According to r2SCAN ΔSCF on r2SCAN+rVV10 geometries, a surface Ru atom (bonded to 6 Al and 4 Ru, and to C of the adsorbate; 0.1 Å above the adsorbate-free surface's top heavy atom; one of 2 alike) beside intact adsorbed thiophene on clean (110) surface of RuAl (at a coverage of 1.00/nm²) (remark: its lab check passed, but had no case like this; at best metastable, as a reacted form is lower) has a core-level Ru 3d5/2 binding-energy shift (relative to the substrate's own line) of 0.16 eV, an initial-state part of the Ru 3d5/2 shift (relative to the substrate's own line) of 0.17 eV and a final-state (screening) part of the Ru 3d5/2 shift (relative to the substrate's own line) of -0.01 eV. According to r2SCAN ΔSCF on r2SCAN+rVV10 geometries, a Ru atom (in C8H8O2Ru; bonded to 6 C, and to O of the surface) of the adsorbed product of the step Ru(chd)(CO)3 → Ru(chd)(CO)2* + CO (chd = 1,3-cyclohexadiene) on hydroxylated (0001) surface of α-Al2O3 with a bridging OH density of 15.3 nm⁻² (at a coverage of 0.73/nm²) (remark: not checked against measurements; the product may have lower forms; less sure for a transition metal in a compound) has a core-level Ru 3d5/2 binding-energy shift (relative to Ru bonded to 7 C in gaseous Ru(chd)(CO)3) of -1.91 eV, an initial-state part of the Ru 3d5/2 shift (relative to Ru bonded to 7 C in gaseous Ru(chd)(CO)3) of -1.25 eV and a final-state (screening) part of the Ru 3d5/2 shift (relative to Ru bonded to 7 C in gaseous Ru(chd)(CO)3) of -0.66 eV. According to PBEsol ΔSCF on r2SCAN+rVV10 geometries, a Ru atom (bonded to 7 C, and to 3 Ru of the surface) of intact adsorbed tricarbonyl(1,3-cyclohexadiene)ruthenium on Ru(0001)-p(2×2)-O (θ = 1/4, hcp sites) (at a coverage of 0.99/nm²) (remark: not checked against measurements; less sure for a transition metal in a compound) has a core-level Ru 3d5/2 binding-energy shift (relative to Ru bonded to 7 C in gaseous Ru(chd)(CO)3, after adding the adsorbate-free surface's work function) of -1.33 eV. At the r2SCAN ΔSCF on r2SCAN+rVV10 geometries level, a Ru atom (bonded to 7 C) of intact adsorbed tricarbonyl(2,3-dimethylbutadiene)ruthenium on O-covered Mo(110) (0.50 ML, threefold sites, 2×1) (at a coverage of 0.89/nm²) (remark: not checked against measurements; at best metastable, as a reacted form is lower; less sure for a transition metal in a compound) shows a core-level Ru 3d5/2 binding-energy shift (relative to Ru bonded to 7 C in gaseous Ru(dmbd)(CO)3, after adding the adsorbate-free surface's work function) of -1.63 eV, an initial-state part of the Ru 3d5/2 shift (relative to Ru bonded to 7 C in gaseous Ru(dmbd)(CO)3, after adding the adsorbate-free surface's work function) of 0.84 eV and a final-state (screening) part of the Ru 3d5/2 shift (relative to Ru bonded to 7 C in gaseous Ru(dmbd)(CO)3, after adding the adsorbate-free surface's work function) of -2.47 eV.